Simulation summary

crystal; symmetry; case; method; result
Li4SiGeO6(010) slab; No. 8; t_film = 9.5 Å; GGA-PBEsol; "average distance from each atom to its closest neighbor 1.745 Å; separation of the film's two opposite outermost atomic planes 7.847 Å; shortest nearest-neighbor distance 1.601 Å"
lead chloride(110) slab; No. 225; t_film = 4.9 Å; GGA-PBEsol; "average distance from each atom to its closest neighbor 2.716 Å; separation of the film's two opposite outermost atomic planes 2.614 Å; shortest nearest-neighbor distance 2.716 Å"
In2GaSb3(100) slab; No. 119; t_film = 4.5 Å; GGA-PBEsol; "average distance from each atom to its closest neighbor 2.710 Å; separation of the film's two opposite outermost atomic planes 2.988 Å; shortest nearest-neighbor distance 2.613 Å"
palladium; -; thin (001)-oriented layer, ≈10 Å thick, Pd → Au substitution at the outermost Pd sites; GGA-PBEsol; "average distance from each atom to its closest neighbor 2.738 Å; separation of the outermost nuclei along the surface normal 8.023 Å; distance from a substituted site to the nearest host atom in the film 2.825 Å"